Simulation summary

Calculations on Ca₃PClIBr in Pmmm with PET-OMAD-S (machine-learned potential) (remark: doubtful: the cell and its end members may not have kept one structure) yield an energy of mixing ΔE_mix (reference states: Ca₃PClBr₂ and Ca₃PClI₂, both in space group P4/mmm) of 4.875 meV atom⁻¹.